{"formula": "excess boron atom in a-TaN", "case": "in one cell, at the highest saddle of the easiest endless path, with nearby atoms N 2.03, Ta 2.08, Ta 2.13, Ta 2.26, Ta 2.27, Ta 2.28, Ta 2.53 Å away, without zero-point energy", "xc": "r2SCAN meta-GGA", "remark": "not checked against measurements; a most stable site has a host atom moved to another place, and a lower one may have been missed; for H in metallic glasses such barriers are mostly above the measured ones; a learned potential made the glass", "Ea for diffusion [eV]": 3.69}
{"formula": "cubic Sc2O3", "sg": "Ia-3", "case": "Al on Sc's site next to a vacancy of O, charge 0, on the Sc site with 6 O at 2.12 Å, atom: Al with 5 O at 1.90 to 1.97 Å, part of the defect", "xc": "r2SCAN ΔSCF", "remark": "such values missed their lab check, which had only other elements", "ΔEB(Al 2p) relative to Al_Sc (q = 0) [eV]": -0.49, "Al 2p initial-state CLS vs. Al_Sc (q = 0) [eV]": -0.02, "final-state relaxation contribution to the Al 2p BE shift (reference: Al on the Sc sublattice at charge 0) [eV]": -0.47}
{"formula": "wurtzite aluminum nitride", "case": "zirconium–yttrium complex (Zr_Al–Y_Al), charge -1, spin 1, about Cs symmetry, nucleus: Al with 4 N at 1.80 to 1.92 Å, 3.23 Å from the atom with the most spin, mean of 2 alike", "xc": "PBEsol on HSE06 geometries", "remark": "sensitive to the k-mesh", "²⁷Al quadrupolar coupling constant [MHz]": -4.38, "Voronoi spin population of the atom [electrons]": 0.014}
{"formula": "OCH3-functionalized α-cristobalite SiO2(101) at 4.9 nm⁻²", "case": "one impact of a neutral 50 eV Ar atom, incident along the normal, on a line that passes 2.00 Å from H 1.9 Å above the top and 1.51 Å from H 0.6 Å above the top, slab at 0 K", "xc": "r2SCAN molecular dynamics", "remark": "one trajectory, not a mean", "energy of the most energetic C recoil in the target [eV]": 0.50, "energy of the most energetic H recoil in the target [eV]": 4.40}
{"formula": "surface decomposition of CH3NCH2* to CH3NCH* + H* on the Al termination of NiAl(100)", "xc": "optB88-vdW//rev-vdW-DF2", "remark": "the same calculation in rev-vdW-DF2 missed its lab check", "reaction barrier measured from the adsorbed reactant [eV]": 0.66, "transition-state level on the energy profile, with the gas-phase reactant as zero [eV]": -2.11}
{"formula": "SiH2CH3 adsorbed on Si-terminated IrSi(011) (axes b < a < c) precovered with 8.9 CH3 per nm²", "case": "cell cross-section 1.57 nm^2", "xc": "rev-vdW-DF2", "remark": "the layer has a lower arrangement that the search missed", "net adsorbate charge (Bader partitioning of the electron density) [e]": 0.53, "Δφ on adsorption [eV]": -0.12, "maximum harmonic vibrational wavenumber of the adsorbate [cm⁻¹]": 3078}
{"formula": "amorphous indium gallium zinc oxide with an atomic ratio of In:Ga:Zn = 1:1:4", "case": "Ga atom (with a share of the trapped electrons; neighbours O at 1.88, 1.90 and 1.92 Å; nearest metal In at 2.58 Å; 1.55 Å from the defect) at an O vacancy with one H 4.2 Å away (charge -1; as H on metal; the missing O was bonded to 1 In and 3 Zn; the metals nearest to the vacant site are Ga at 1.5 Å, In at 1.8 Å, Zn at 2.5 Å, Zn at 2.6 Å and Zn at 3.3 Å)", "xc": "r2SCAN meta-GGA", "remark": "such values missed their lab check; a learned potential made the glass; metals trap two of the electrons, and in HSE06 such forms are almost never as stable as charge +1", "nuclear quadrupole coupling constant C_Q of ⁷¹Ga [MHz]": -21.9, "ηQ": 0.71}
{"formula": "tungsten carbide", "sg": "P-6m2, #187", "case": "WC-type crystal, 1D strain normal to (11-20), transverse cell dimensions held constant", "xc": "r2SCAN meta-GGA", "bond distance r_W–C (bond with the largest elongation, ε_tensile = 0%) [angstrom]": 2.199, "bond distance r_W–C (bond with the largest elongation, ε_tensile = 1.2%) [angstrom]": 2.209, "bond distance r_W–C (bond with the largest elongation, ε_tensile = 3%) [angstrom]": 2.225, "bond distance r_W–C (bond with the largest elongation, ε_tensile = 6%) [angstrom]": 2.253, "bond distance r_W–C (bond with the largest elongation, ε_tensile = 9%) [angstrom]": 2.282, "bond distance r_W–C (bond with the largest elongation, ε_tensile = 12%) [angstrom]": 2.313}
{"formula": "4H-SiC(000-1) that is otherwise covered with H", "case": "reaction PH3(g) → PH2* + H* (dissociative adsorption) at two neighbouring top atoms (bare C and bare C), periodic surface cell, 0.98 nm²", "xc": "r2SCAN+rVV10", "remark": "not checked against measurements", "adsorption energy of the reactant before it reacts (negative values mean binding) [eV]": -1.60, "reaction energy from separated reactants to product [eV]": -3.90}
{"formula": "Zn4SeS3", "sg": "P-43m, #215", "case": "substitutional manganese impurity at the zinc site (Mn_Zn), ordered alloy", "xc": "HSE06 hybrid DFT", "remark": "this method missed its lab check", "single stable charge state of the dopant [e]": 0.00}
{"formula": "extra Co atom in low-density amorphous SiO2", "case": "charge state 0, averaged over the lowest-energy site in each cell", "xc": "PBEsol on r2SCAN geometries", "remark": "not checked against measurements; the glass is a bond-switching model", "solution energy referenced to bulk Co [eV]": 3.75, "solution energy relative to a free Co atom [eV]": -2.07}
{"formula": "clean (001)-oriented monoclinic ZrO2 surface", "case": "surface Zr atom (bonded to 6 O, and to S of the adsorbate; 1.1 Å below the adsorbate-free surface's top heavy atom) beside reacted EtSH (split into C2H5S (on Zr) and H (on O)), surface concentration Γ = 0.93 nm⁻²", "xc": "HSE06 ΔSCF on r2SCAN+rVV10 geometries", "remark": "its lab check passed, but had no case like this; the surface is metastable, as it has a lower form; other products may be lower; less sure for a transition metal in a compound", "Zr 3d5/2 binding energy shift relative to the substrate peak [eV]": 0.12}
{"formula": "gaseous GeMe3(SMe)", "case": "name: (methanethiolato)trimethylgermane", "xc": "G0W0@ωB97X-D3(BJ)//ωB97X-D3(BJ)", "remark": "not checked against measurements", "negative of the energy of occupied level 10 relative to vacuum, counted from the highest, degenerate levels grouped [eV]": 22.1, "negative of the energy of occupied level 11 relative to vacuum, counted from the highest, degenerate levels grouped [eV]": 23.0, "negative of the energy of occupied level 12 relative to vacuum, counted from the highest, degenerate levels grouped [eV]": 24.0}
{"formula": "amorphous Ga-Zn oxide (Ga:Zn = 1:5)", "case": "Ga atom (bonded to 4 O; 3.79 Å from the defect) at an O vacancy holding one H (charge +1; as H on metal; the missing O was bonded to 1 Ga and 3 Zn; nearest metals Ga at 1.7 Å, Zn at 2.0 Å, Zn at 2.3 Å, Zn at 2.4 Å and Zn at 3.4 Å)", "xc": "HSE06 on r2SCAN geometries", "remark": "such values missed their lab check; a learned potential made the glass", "nuclear quadrupole coupling constant C_Q of ⁷¹Ga [MHz]": 16.2}
{"formula": "vanadium aluminum carbide", "sg": "P6_3/mmc, #194", "case": "B at a vacancy trap on the C sublattice, B coordinated by 6 V, vacancy formation energy included, B from B2H6 releasing H2, removed C referenced to elemental C", "xc": "RPBE on rescaled r2SCAN geometries", "remark": "not checked against measurements", "heat of solution without zero-point correction [eV]": 0.86, "impurity solution energy after r2SCAN zero-point correction [eV]": 0.56}
{"formula": "one B atom on free-standing monolayer h-BN with a single-ring six-atom nanopore", "xc": "rev-vdW-DF2 on r2SCAN+rVV10 geometries", "remark": "barely checked against measurements", "adsorption energy at the most favorable site (isolated-atom reference, positive if exothermic) [eV]": 6.70, "ΔE_trap at the deepest site (relative to a pristine-sheet adatom, negative if trapped) [eV]": -6.04}
{"formula": "SiCl2(ads) → SiCl(ads) + Cl(ads) on Mo3Si(110) (Si termination, N precoverage 14.8 nm⁻²)", "case": "cell cross-section 1.35 nm^2", "xc": "harmonic transition-state theory on rev-vdW-DF2", "remark": "this method missed its lab check on clean surfaces' barriers; the layer has a lower arrangement that the search missed; the surface itself rearranges; may include a further rebuilding of the surface; any barrier to entering the layer is left out", "log10 of the reactive sticking coefficient at 300 °C, neglecting site blocking by the layer": 0.0}
{"formula": "reaction Ru(hfac)2(CO)2* → Ru(hfac)2(CO)* + CO* on Ru(0001) precovered with 13.2 Al per nm²", "case": "1.59 nm² cell, hfac: hexafluoroacetylacetonate", "xc": "RPBE//rev-vdW-DF2", "remark": "the surface itself rearranges; an adsorbed state may be short-lived; the search may have missed a lower arrangement of the layer", "reaction barrier measured from the adsorbed reactant [eV]": 0.40}
{"formula": "elementary step Rh(PF3)2* + * → Rh(PF3)* + PF3* on Rh(100)", "xc": "harmonic transition-state theory on RPBE//rev-vdW-DF2", "remark": "a ligand is bound by another atom than usual; an earlier saddle may be higher", "log10 of the rate constant of the forward reaction in s⁻¹ at 200 °C": 13.0, "log10 of the rate constant of the forward reaction in s⁻¹ at 300 °C": 13.1, "log10 of the rate constant of the forward reaction in s⁻¹ at 400 °C": 13.1, "300 °C reverse rate constant per site at unit coverages, log10(k/s⁻¹)": 10.0}
{"formula": "β-Si3N4(0001) with 6.0 NH2 and 6.0 NH per nm²", "case": "band of the symmetric N-H stretch of weakly hydrogen-bonded NH2 bonded to Si (one mode per cell) at the reacting site after the step Ru(chd)(CO)3 → Ru(chd)(CO)2* + CO (chd = 1,3-cyclohexadiene), 1.5 nm² cell", "xc": "DFT (PBEsol)", "remark": "such values missed their lab check in r2SCAN+rVV10; the product may have lower forms", "harmonic wavenumber [cm⁻¹]": 3395}
{"formula": "the reaction Si2Cl6* → SiCl2SiCl3* + Cl* on Si-terminated C54-TiSi2(111) precovered with 8.8 CH3 per nm²", "case": "1.36 nm² cell", "xc": "harmonic transition-state theory on rev-vdW-DF2", "remark": "this method missed its lab check on clean surfaces' barriers; the surface itself rearranges; may include a further rebuilding of the surface; the barrier may be too low, as DFT didn't follow the whole path; may be too fast, as any rise to the separated fragments isn't counted", "log10 of the rate constant of the forward reaction in s⁻¹ at 200 °C": -2.8, "log10 of the rate constant of the forward reaction in s⁻¹ at 300 °C": -0.1, "log10 of the rate constant of the forward reaction in s⁻¹ at 400 °C": 1.8, "log10 of the reactive sticking coefficient at 300 °C, neglecting site blocking by the layer": -13.7}
{"formula": "p(2×2) buckled-dimer reconstruction of clean Ge(100)", "case": "band of the skeletal bend at N bonded to two C and Ge (mixed with the Ge-N stretch of N bonded to two C and Ge; motion of the slab's own bonds; one mode per cell) at the reacting site after the step SiMe3(NMe2) → SiMe3* + NMe2*, supercell cross-section 1.3 nm²", "xc": "r2SCAN+rVV10", "remark": "the product may have lower forms", "contribution of the assigned motion to the band [%]": 35}
{"formula": "zinc oxide", "case": "Tc on the Zn site, net spin moment: 2 μB for charge +3, 1 μB for charge +2", "xc": "DD-r2SCAN", "remark": "the spin is unsure; such values missed their lab check", "relaxation energy in charge state +3, from the equilibrium geometry of charge state +2 [eV]": 0.87, "mean number of phonons emitted (Huang–Rhys factor) on relaxing in charge state +3 from the charge +2 geometry": 21, "effective vibrational energy ħΩ of the charge +3 state along the +3/+2 configuration coordinate [meV]": 37, "relaxation energy in charge state +2, from the equilibrium geometry of charge state +3 [eV]": 0.91, "mean number of phonons emitted (Huang–Rhys factor) on relaxing in charge state +2 from the charge +3 geometry": 22, "effective vibrational energy ħΩ of the charge +2 state along the +3/+2 configuration coordinate [meV]": 37}
{"formula": "O in-diffusion saddle point for the mixed Si–Ti termination of TiSi(210)", "case": "axes b < c < a, the most weakly bound atom of an adsorbed layer of 5.1 O atoms/nm² (5 per cell), with the others left on the surface, between its most stable site on the surface and that up to 2.15 Å deep", "xc": "rev-vdW-DF2", "remark": "the saddle leads to a state with a displaced host atom", "magnitude of the largest host-atom displacement from all O in the simulation cell [angstrom]": 0.72, "O-induced host strain energy (supercell total for all O atoms) [eV]": 2.02}
{"formula": "As dangling bond (backed by two Ga and one As) with added F near the interface of Al2O3 on As-terminated GaAs(001)", "case": "in GaAs, 1.2 Å from the lower As-terminated GaAs(001)/Al2O3 interface (no. 2)", "xc": "HISS", "remark": "one site in one model; a lower structure may be missing; the passivant doesn't stay bonded at the defect; the defect moves or rebonds away from this site; its depth differs with its charge; the same calculation in HSE06 missed its lab check", "ε(0/-2) − E_VBM, GaAs [eV]": 0.41}
{"formula": "Mo atom inserted into amorphous Na2Si2O5", "case": "+2 charge state, average over supercells", "xc": "HSE06 on r2SCAN geometries", "remark": "not checked against measurements; a learned potential made the glass; a lower path may be missing", "energy barrier to migrate 10 Å from the most stable site [eV]": 2.30}
{"formula": "zinc-blende GaP", "sg": "F-43m", "case": "Si on P's site, in its lowest form at each charge", "xc": "HSE06 hybrid DFT", "remark": "not checked against measurements", "lowest principal elastic dipole moment at charge 0 (positive sign: defect expands the lattice) [eV]": -1.3, "P2 (q = 0), elastic dipole tensor eigenvalue with P1 ≤ P2 ≤ P3 (positive for expansion) [eV]": 4.4, "P1 in the 0 charge state (elastic dipole principal values ordered P1 ≥ P2 ≥ P3, positive for dilatation of the crystal) [eV]": 4.4}
{"formula": "elementary step Al(CH3)Cl* + * → AlCl* + CH3* on Co(0001)", "xc": "r2SCAN+rVV10//rev-vdW-DF2", "remark": "the same calculation in rev-vdW-DF2 missed its lab check", "reaction barrier measured from the adsorbed reactant [eV]": 0.34}
{"formula": "cubic gallium(III) arsenide", "case": "tin–nitrogen complex (Sn_Ga–N_As), charge 0, spin 1/2, about C3v symmetry, nucleus: As with 3 Ga at 2.45 to 2.46 Å and 1 Sn at 2.67 Å, 4.31 Å from the atom with the most spin, mean of 3 alike", "xc": "PBEsol on HSE06 geometries", "remark": "a mean over unlike nuclei or directions", "⁷⁵As NQCC [MHz]": 51.7, "Voronoi spin population of the atom [electrons]": 0.071}
{"formula": "F-terminated m-HfO2(-111) (18.3 F nm⁻²)", "case": "ligand transfer F* + SiH4 → H* + SiH3F, which hands H to a top Hf atom (originally bonded to 5 F and 3 O), 1.31 nm^2 surface supercell", "xc": "HSE06-D3(BJ)//r2SCAN+rVV10", "remark": "r2SCAN+rVV10 missed its lab check on barriers; the starting site has a lower form; the surface is metastable, as it has a lower form", "activation barrier relative to the adsorbed state [eV]": 1.07, "apparent activation barrier relative to the separated reactants [eV]": 0.72, "transition-state energy relative to the adsorbed products [eV]": 0.06}
{"formula": "aqueous oxidation of the Ge-Si bond of Ge(OH)2-Si on an edge of a ten-atom cage cut from silicon and capped with H, as on a (100) face, with Si elsewhere (a cluster model of SiGe) by H2O2", "case": "3 additional explicit water molecules, 1 M etchant, stepwise oxidation", "xc": "r2SCAN-D4/SMD//B3LYP-D4", "remark": "this method missed its lab check; ωB97M-V's barriers for Ge and SiGe are far above those from measured etch rates", "largest free energy barrier at 25 °C measured from the reactants or any preceding minimum [kJ mol⁻¹]": 61.6, "decadic logarithm of the Eyring–Polanyi rate per bond in s⁻¹ at 25 °C with etchant at 1 mol dm⁻³": 2.0}
{"formula": "gaseous Ni(OH)(dmamp)", "case": "name: (1-dimethylamino-2-methyl-2-propoxo)(hydroxo)nickel", "xc": "PBE0-D3(BJ)//ωB97X-D3(BJ)", "remark": "not checked against measurements", "vertical ionisation energy (VIE) [eV]": 8.27, "first adiabatic ionization energy [eV]": 7.82, "EA_vert [eV]": 0.13, "adiabatic electron affinity [eV]": 0.48, "VDE (anion) [eV]": 0.96}